Calculated properties

Compound, Space group, Functional, K_0 [GPa]
Cd2AsI, No. 156, PBE, 16
SnNbSr2O6, No. 123, MACE-MPA-0 (machine-learned potential), 132